First-principles data

We ran PBEsol on HSE06 geometries on an As dangling bond (backed by one Al, one Ga and one In) with added OH (charge -2; 0.1 Å into the In0.5Ga0.5As from the interface; nearest its centre are H at 1.2 Å, O at 1.3 Å and Al at 1.6 Å) in a stack of overlayer of Al₂O₃ on (001)-oriented In₀.₅Ga₀.₅As terminated by arsenic atoms (remark: atoms' shifts narrowly missed their lab check; one small model of the interface; the alloy is an ordered stand-in; the passivant doesn't stay bonded at the defect; the defect has rebonded away from its first site) and found that its defect-induced Al 2p core-level binding-energy shift without final-state effects, for an individual atom 1.6 Å from the defect centre is -0.73 eV, its defect-induced As 3d core-level binding-energy shift without final-state effects, for an individual atom 2.3 Å from the defect centre is -1.08 eV, its defect-induced O 1s core-level binding-energy shift without final-state effects, for an individual atom 2.5 Å from the defect centre is -0.53 eV, its defect-induced O 1s core-level binding-energy shift without final-state effects, for an individual atom 3.0 Å from the defect centre is -0.75 eV, its defect-induced Ga 2p core-level binding-energy shift without final-state effects, for an individual atom 3.1 Å from the defect centre is -0.43 eV and its defect-induced O 1s core-level binding-energy shift without final-state effects, for an individual atom 3.1 Å from the defect centre is -0.60 eV.